DFT results

| compound | system | method | remark | energy of the reaction-path end point relative to the neutral site and HCl at infinite separation [eV] |
|---|---|---|---|---|
| normal Al-O bond in the near-interface region of Al₂O₃ on cation-terminated In₀.₅Ga₀.₅As(001) | 1.3 Å into the amorphous Al2O3 from interface 1, the upper cation-terminated (001) face of In0.5Ga0.5As against Al2O3, total charge 0, reaction: among the atoms of Al-O + HCl, a step that breaks In-Cl, O-Al, Al-O and O-H and forms As-In, O-H, Al-O and Al-Cl | RPBE | one path at one site in one model; an end point may not be fully relaxed; the path dips below its end; not checked against measurements | 1.86 |